First-principles data

Task: estimate the r2SCAN+rVV10 result for the reaction Hf(NMe2)4 → Hf(NMe2)3* + NMe2* (Hf(NMe2)4 = tetrakis(dimethylamido)hafnium) at a full inhibitor layer of CF3COOH (bound by CF3COOH → C2O2F3* + ½ H2; 6.3 per nm²), less one molecule per cell, on bare Ru(0001) slab (1.57 nm² surface unit cell) (remark: the inhibitors move aside, over an unknown barrier).
Answer: Bader charge of the reacting Ru atom at the transition state 0.07 e, Bader charge of the reacting Hf atom at the transition state 2.37 e and Bader charge of the reacting N atom at the transition state -1.16 e